Computed values

At the optB88-vdW//rev-vdW-DF2 level, the reaction 1/2 [RhCl(PF3)2]2(g) + 1/2 SiH4(g) → Rh(s) + 2 PF3(g) + 1/2 SiCl2(g) + H2(g) (remark: this method missed its lab check, putting depositions too far uphill) shows an electronic reaction energy of 1.00 eV, a reaction free energy with each gas at 1 bar (200 °C) of -1.01 eV, a reaction free energy with each gas at 1 bar (300 °C) of -1.39 eV and a reaction free energy with each gas at 1 bar (400 °C) of -1.76 eV.
At the r2SCAN+rVV10 level, a C atom (in C16H42N4Zr; bonded to 2 H, N and C; one of 8 alike) of reacted Zr(NEt2)4 (turned into C16H42N4Zr (with H2 from the slab, on O)) on α-cristobalite SiO₂(101) with 4.9 Q³ silanols/nm² (adsorbate coverage of 0.61 per nm²) (remark: other products may be lower) shows a shortest bond length C-H of 1.09 Å, a longest bond length C-H of 1.10 Å, a bond length C-N of 1.49 Å, a bond length C-C of 1.52 Å and a height above the adsorbate-free surface's top heavy atom of 1.8 Å.
At the DFT-LDA level, RP-phase Sr₄Ti₃O₁₀ ((001) film clamped to the lattice of SrMoO3, space group Aea2, the ideal Ruddlesden-Popper cell's axes a ≤ b) (remark: not checked against measurements; the cell is polar, so this may be a frozen ferroelectric's response) shows an ionic polarization from formal charges of 13.3 μC/cm².
At the HSE06 ΔSCF level, an O atom (bonded to 1 Si at 1.69 Å, 1 Zr at 2.17 Å and 1 Hf at 2.24 Å; 3.7 Å from the defect's centre; 1.2 Å into the orthorhombic Hf0.5Zr0.5O2 from the interface) at an O vacancy (charge +2; 2.1 Å into the amorphous SiO2 from the interface) in a stack of orthorhombic Hf₀.₅Zr₀.₅O₂(100)/amorphous SiO₂ stack (remark: atoms' shifts narrowly missed their lab check; one small model of the interface; the alloy is an ordered stand-in; includes a wider rearrangement of the stack) shows a core-level O 1s binding-energy shift (relative to the same atom without the defect) of 0.93 eV.
According to hybrid DFT (HSE06), (Sc, Nb) co-doped monoclinic HfO₂ (P21/c) with 6.25% Sc and 6.25% Nb on the cation sites (fully relaxed Hf₂₈Sc₂Nb₂O₆₄ supercell, one special quasi-random structure) has a mean static permittivity (at fixed strain) of 18.0, a lowest principal static permittivity (at fixed strain) of 14.8, a middle principal static permittivity (at fixed strain) of 18.6 and a highest principal static permittivity (at fixed strain) of 20.4.
According to DFT (PBEsol), Sr₂TiO₄:La,Na (RP structure, 2 La_Sr and 2 Na_Sr per 4 f.u.) (lowest arrangement found, stress-free, space group Cmm2, the ideal Ruddlesden-Popper cell's axes a ≤ b) (remark: the same calculation in r2SCAN+rVV10 missed its lab check) has a soft-mode frequency along a of 146 cm-1, a soft-mode frequency along b of 160 cm-1, a soft-mode frequency along c of 144 cm-1, a soft-mode share of the ionic permittivity along a of 0.13, a soft-mode share of the ionic permittivity along b of 0.22 and a soft-mode share of the ionic permittivity along c of 0.12.
According to optB88-vdW//rev-vdW-DF2, the reaction SiCl₂OH* → SiClOH* + Cl* on Ru/Si-terminated CsCl-type RuSi(110) (remark: the same calculation in rev-vdW-DF2 missed its lab check) has an activation barrier from the adsorbed reactant of 0.65 eV.
According to r2SCAN+rVV10, monoclinic (P21/c) HfO₂ where Nb occupies 3.12% of the cation sites and N occupies 1.56% of the anion sites (fully relaxed Hf₃₁NbO₆₃N supercell, one special quasi-random structure) has a mean Born effective charge of Nb of 5.84 e, a mean Born effective charge of Hf of 5.16 e, a mean Born effective charge of O of -2.58 e and a mean Born effective charge of N of -3.13 e.
At the detailed balance with unit sticking on RPBE//rev-vdW-DF2 level, HF adsorbed on the Si-terminated TaSi₂(101̄2) surface (remark: the same calculation in rev-vdW-DF2 missed its lab check on binding energies) shows a log10 of the desorption rate constant in s⁻¹ (200 °C) of 13.3, a log10 of the desorption rate constant in s⁻¹ (300 °C) of 13.3 and a log10 of the desorption rate constant in s⁻¹ (400 °C) of 13.3.
At the r2SCAN ΔSCF on r2SCAN+rVV10 geometries level, a surface Ir atom (bonded to 9 Ir, and to N of the adsorbate; 0.1 Å above the adsorbate-free surface's top heavy atom; one of 3 alike) beside reacted Sn(NMe2)4 (split into C6H18N3Sn (on Ir) and C2H6N (on Ir)) on clean Ir(111) surface (adsorbate coverage of 0.98 per nm²) (remark: its lab check passed, but had no case like this; other products may be lower) shows a core-level Ir 4f7/2 binding energy (from the Fermi level, calibrated to one measured line) of 60.67 eV, a core-level Ir 4f7/2 binding-energy shift (relative to the substrate's own line) of -0.14 eV, an initial-state part of the Ir 4f7/2 shift (relative to the substrate's own line) of -0.24 eV and a final-state (screening) part of the Ir 4f7/2 shift (relative to the substrate's own line) of 0.10 eV.
According to transition-state theory on r2SCAN+rVV10, the reaction HfCl4 → HfCl3* + Cl* at a full inhibitor layer of acetylacetone (enol) (bound by Hacac → C5H7O2* + ½ H2; 2.7 per nm²), less one molecule per cell, on clean Cu(111) surface (1.48 nm² surface unit cell, gas-phase pressure of 10 Pa) (remark: not checked against measurements; its electronic state is in doubt; with estimated vibrations) has a Arrhenius activation energy of the reaction from the adsorbed state (250 °C) of 1.00 eV, a log10 of the prefactor of the reaction from the adsorbed state in s⁻¹ (250 °C) of 13.1, a log10 of the rate constant of the reaction from the adsorbed state in s⁻¹ (250 °C) of 3.4 and a log10 of the forward rate per site in s⁻¹, ignoring the reverse reaction (250 °C) of 3.4.
At the DFT (r2SCAN) level, Ti (No. 194) (under (101̄0)[1̄21̄0] shear, all other stress components relaxed) (remark: in r2SCAN the structure is unstable, or nearly so, even before it's strained) shows a distance between the Ti-Ti neighbours that the load stretches most (at 11.4% shear strain) of 3.139 Å, a distance between the Ti-Ti neighbours that the load stretches most (at 12.2% shear strain) of 3.163 Å and a distance between the Ti-Ti neighbours that the load stretches most (at 14% shear strain) of 3.210 Å.
According to transition-state theory on rev-vdW-DF2//r2SCAN+rVV10, dichlorobis(cyclopentadienyl)hafnium adsorbed on a full inhibitor layer of aniline (bound by aniline → C6H6N* + ½ H2; 1.9 per nm²) on clean Ru(0001) surface (cell footprint 1.57 nm²) (remark: not checked against measurements; with estimated vibrations) has a Arrhenius activation energy of molecular desorption (250 °C) of 0.91 eV, a log10 of the rate constant of molecular desorption in s⁻¹ (150 °C) of 7.7, a log10 of the rate constant of molecular desorption in s⁻¹ (250 °C) of 9.8 and a log10 of the rate constant of molecular desorption in s⁻¹ (350 °C) of 11.2.
At the optB88-vdW//rev-vdW-DF2 level, dissociation of adsorbed CH₃C(CH₂)N into CH₃C(CH)N* and H* on Al-terminated Al₃Ta(110) (remark: not checked against measurements) shows a reaction energy (each species adsorbed separately) of 0.39 eV.
At the optB88-vdW//rev-vdW-DF2 level, Al(C2H5)Cl2 adsorbed on Al-terminated θ-CuAl2(001) (remark: the same calculation in rev-vdW-DF2 missed its lab check) shows an adsorption energy (negative if bound) of -1.77 eV and a formation energy (against Al(s), CH4(g), HCl(g) and H2(g)) of -2.78 eV.
At the r2SCAN+rVV10 level, a 6-atom Ta nanocluster on a single-layer 1T-HfS₂ nanosheet (remark: this method missed its lab check; reactions weren't searched for, so a lower one may exist) shows an energy of a form that breaks surface bonds, relative to the lowest intact form of -1.80 eV.
At the rev-vdW-DF2 level, the reaction MoF* → Mo* + F* on Mo(110) precovered with 10.7 F per nm² (1.12 nm² of surface per periodic cell) (remark: the layer has a lower arrangement that the search missed; the saddle has no imaginary mode on a rigid slab; the layer rearranges into a higher form than its reference, and a lower one may exist) shows a Mo-F distance in the transition state (breaking bond) of 2.21 Å, a net Bader charge on the adsorbate in the transition state of -0.37 e and a zero-point correction to the forward barrier of -0.01 eV.
At the DFT (PBEsol) level, a 3-atom Cu cluster on bare ZrN(100) (lowest form found, unreacted with the surface) (remark: the same calculation in r2SCAN+rVV10 missed its lab check) shows a binding energy per atom against isolated adatoms (positive if bound) of 0.54 eV, an energy to detach one atom as an isolated adatom of 0.70 eV, an energy per atom relative to the bulk metal of 1.18 eV and a binding energy per atom against free atoms (positive if bound) of 2.90 eV.
According to spin-polarized r2SCAN+rVV10 on geometries relaxed without spin, a shorted capacitor of polar (Pca21) Hf0.5Zr0.5O2 (001) between W(110) electrodes (8 cation planes thick, ordered alloy, bcc W strained to fit the film, abrupt single-domain model, polarization counted from cubic fluorite, with Y in place of all the outermost cations and 1/2 O removed for each outermost cation at its top interface) (remark: not checked against measurements) has an energy difference between the polarities (polarized up minus down) of -0.34 J/m².
At the hybrid DFT (HSE06) level, Nb₃Be₂ (No. 127) (r2SCAN-relaxed structure) shows a product ρλ of resistivity and mean free path (constant mean free path, along a) of 11.4 ×10⁻¹⁶ Ω m², a product ρλ of resistivity and mean free path (constant mean free path, along c) of 7.79 ×10⁻¹⁶ Ω m² and a product ρλ of resistivity and mean free path (constant mean free path, from the conductivity's mean over directions) of 9.87 ×10⁻¹⁶ Ω m².
At the RPBE-D3//r2SCAN+rVV10 level, CF3COOH adsorbed on Si(100)-(2×1), with one OH and one H on each dimer, and every OH on the same side of the row (coverage 0.85 per nm², intact) (remark: not checked against measurements; at best metastable, as a reacted form is lower in r2SCAN+rVV10) shows an adsorption energy (negative if bound) of -0.63 eV.
At the hybrid DFT (HSE06) level, a hydrogen–vacancy defect pair (Hᵢ–V_N) in beta-Si₃N₄ (charge +1, spin 1/2, on the N site with 3 Si at a mean 1.73 Å, about Cs symmetry, nucleus: N with 3 Si at 1.70 to 1.73 Å, 4.67 Å from the atom with the most spin) (remark: this charge is never the stable one) shows an isotropic ¹⁴N hyperfine coupling a of 11.5 MHz, an axial ¹⁴N hyperfine coupling b (A∥ = a + 2b) of 1.83 MHz, a quadrupole coupling eQVzz/h of ¹⁴N of -2.09 MHz, a field-gradient asymmetry η of 0.19, a net spin on the atom (in its Voronoi cell) of 0.034 electrons and a net s spin on the atom (in its PAW sphere) of 0.004 electrons.
At the r2SCAN+rVV10 level, the etch step *Zr + *OH + HBr(g) → *Zr-Br + H2O(g) (HBr turning OH into H2O) on hydroxylated monoclinic ZrO2(-111), with 2.3 terminal OH, 2.3 bridging OH and 2.3 H2O per nm² (computational cell spanning 1.33 nm² in the surface plane) shows a length of the new Zr-Br bond in the product of 2.79 Å.
According to HSE06-D3//r2SCAN+rVV10, Zr(NEtMe)4 adsorbed on bare β-Ga2O3(010) (coverage 0.49 per nm², intact) (remark: not checked against measurements; partly dissociated, with a bond stretched by over 18%; the surface is metastable, as it has a lower form; a bond of the surface opens) has an adsorption energy (negative if bound) of -5.78 eV.
According to ωB97M-V/SMD//B3LYP-D4 with 12 explicit outer waters, the substitution step from [Zr(OH)₄(H₂O)₂] + CH₂O₂ to [Zr(CHO₂)(OH)₃(H₂O)₂] + H₂O in water (ligand, in any protonation state: formate) (remark: not checked against measurements, and ωB97M-V/SMD's mean absolute error on binding constants is 1.8 log units) has a log10 of the equilibrium constant at 25 °C of 4.9 and a standard Gibbs energy of reaction at 25 °C of -28.0 kJ/mol.
At the optB88-vdW//rev-vdW-DF2 level, Sc₇Cl₁₂ (No. 148) (remark: has imaginary modes; open d shells are described poorly without a U; only collinear orders in a small cell were searched) shows a net magnetic moment per formula unit of 4.81 μB and a largest atomic moment of 0.71 μB.
According to LAK on r2SCAN geometries, an O atom (bonded to 1 In and 2 Ga; 2.85 Å from the defect) at an O vacancy (charge +2; the missing O was bonded to 4 Ga; nearest metals Ga at 2.1 Å, Ga at 2.1 Å, Ga at 2.1 Å, Ga at 2.2 Å and Ga at 3.3 Å) in amorphous In-Ga oxide (In:Ga = 1:2) (remark: such values missed their lab check; a learned potential made the glass; the sign means little, as η is near 1) has a quadrupole coupling C_Q of ¹⁷O of 4.44 MHz.
According to r2SCAN+rVV10, the reaction Si-C + H2O → Si-OH + H-C of one molecule with one Si-C bond in hydrogenated a-SiCN containing 39 atom % H (Si₃₆N₂₂C₂₈H₅₄ supercell) (attack on Si bonded to 1 N and 3 C, cleaving one typical 1.9 Å bond to C that carries 1 H and 3 Si, at 104°, 110° and 121° to that bond) (remark: not checked against measurements; the glass is a bond-switching model) has an energy of the molecule beside the bond before it reacts (relative to the free gas and the empty glass) of 0.00 eV.
At the DFT (r2SCAN) level, interstitial silicon diffusion in HfN (No. 225) (remark: not checked against measurements) shows a migration barrier (in all three dimensions) of 3.34 eV, a solution energy at the highest saddle (against bulk Si) of 10.68 eV, an energy of the true interstitial above the lowest form, where it takes a host atom's site of 3.24 eV and a migration barrier as a true interstitial, never resting on a host atom's site of 0.88 eV.
At the transition-state theory on optB88-vdW//r2SCAN+rVV10 level, the reaction MoCl5 → MoCl4* + Cl* at a full inhibitor layer of (dimethylamino)dimethyl(octyl)silane (bound by SiMe2(nOct)(NMe2) → SiC11H26N* + CH3*; 1.3 per nm²), less one molecule per cell, on clean W(110) surface (1.48 nm² surface unit cell, gas-phase pressure of 10 Pa) (remark: not checked against measurements; from a constrained structure, not a true saddle; other bonds change too; the inhibitors move aside, over an unknown barrier; with estimated vibrations) shows a Arrhenius activation energy of the reaction from the adsorbed state (400 °C) of 0.64 eV, a log10 of the rate constant of the reaction from the adsorbed state in s⁻¹ (400 °C) of 8.4, a log10 of the reverse rate constant in s⁻¹ (400 °C) of 7.3 and a log10 of the forward rate per site in s⁻¹, ignoring the reverse reaction (400 °C) of 4.1.
According to PBE0-D3(BJ), gaseous WOCl4(py) (py: pyridine) has a W-O distance (centre to ligand) of 1.671 Å, a W-Cl distance (centre to ligand) of 2.306 Å, a W-N distance (centre to ligand) of 2.463 Å, an intrinsic atomic orbital charge on the central W of 1.54 e and a Bader charge on the central W of 2.73 e.
At the ωB97X-D3(BJ) level, the gas-phase addition reaction Rh[MeC(NMe)2](CO)₂ + HCl → RhH[MeC(NMe)2]Cl(CO)₂ (Me-amd: N,N'-dimethylacetamidinate) shows an activation entropy at 298 K and 1 bar (from separated reactants, singlet path) of -152.9 J/(mol K) and a zero-point contribution to the activation enthalpy (from separated reactants, singlet path) of 2.1 kJ/mol.